| crystal | space group | system | method | remark | result |
|---|---|---|---|---|---|
| CdNa2Br4 | Cmmm | - | GGA-PBEsol | - | K0 15 GPa |
| Sn4Ag | P4/nbm | (101) facet, 6.6 Å thick | r²SCAN | - | theoretical band gap 0.0 eV |
| Hg6SeTe5 | P2 | - | r2SCAN0 | - | theoretical widest gap in the density of states around EF 2.107 eV; theoretical highest occupied to lowest unoccupied eigenvalue gap 2.107 eV |
| MgCa2S3 | P-3m1 | (10-10) facet, 10.1 Å thick | HSE | - | theoretical smallest valence-to-conduction band gap at the same k-point 2.837 eV |
| Zn10TiZr7Hf2 | I4mm | - | GGA-PBEsol | - | polycrystalline shear wave velocity 2.533 km/s; Debye temperature from elastic wave velocities 325.3 K |
| Sc5Ag4Zn | P4/mmm | (110) surface, 4.8 Å film | HSE | doubtful: it includes the strain energy of another functional's geometry | specific surface energy 1.3 J/m^2 |
| Pb2Mg2Se3Te | P1 | neutral native selenium interstitial, 32-atom supercell, referenced to the pure elements | GGA-PBEsol | - | formation energy E_f 0.3 eV |
| Zn3PdPt2Zr3 | P-62m | - | r2SCAN+SOC | - | near-Fermi-level density of states (DOS, window half-width ≈ 0.2 eV) 0.577 states/eV per atom |
| Zn2IrMg2 | C2/c | (001) facet, 13.2 Å thick | PET-OMAD-S (machine-learned potential) | - | specific surface energy 1.3 J/m^2 |
| Bi5SbS3Te6 | Cm | - | r2SCAN+D3(BJ)+SOC | - | formation enthalpy -0.2 eV/atom |
| Zn3RuCa2 | R-3m | - | r²SCAN | - | near-Fermi-level density of states (DOS, window half-width ≈ 0.4 eV) 0.474 states/eV per atom |
| cadmium hexafluorozirconate | Fm-3m | (001) facet, 12.7 Å thick | GAM | - | ionization potential 9.6 eV |
| Mo3NbAs6 | Cm | neutral missing molybdenum atom (next to 6 As, 3 Mo and 2 Nb), 30-atom simulation cell | r²SCAN | - | mean radial displacement of the defect's first coordination shell (positive outward) -0.003 Å; largest atomic shift in the host crystal 0.141 Å |
| RhAg2Br6 | P-31m | - | mBEEF | doubtful: it includes the strain energy of another functional's geometry | formation enthalpy -0.5 eV/atom |
| PbCs2Cl2IBr | Fmm2 | - | HSE | - | average volume per atom 44 Å^3/atom |
| Bi5SbS4Te5 | Cm | - | r2SCAN+D3(BJ) | - | average volume per atom 31 Å^3/atom |